Simulation summary

Rb5OsO6 [C2/m] by HSE06 hybrid DFT -> computed least direct gap 1.39 eV
tetragonal perovskite BTO by GW (G₀W₀@r2SCAN) -> computed least direct gap 4.00 eV, quasiparticle weight at valence top 0.73, quasiparticle weight at conduction bottom 0.75, computed band gap with spin-orbit coupling 3.51 eV, computed least direct gap with spin-orbit coupling 3.97 eV [expt.: smallest direct gap = 3.05 eV (298 K, optical absorption), band gap = 3.3 eV (tetragonal)]
C9H8ClNO3 [P-1] by HSE06 hybrid DFT -> computed least direct gap 4.25 eV, computed band gap with spin-orbit coupling 4.11 eV
SmPaSe4 [C2/m] by HSE06 hybrid DFT (remark: 4f levels left out) -> computed least direct gap 1.94 eV, computed band gap with spin-orbit coupling 1.59 eV, computed least direct gap with spin-orbit coupling 1.75 eV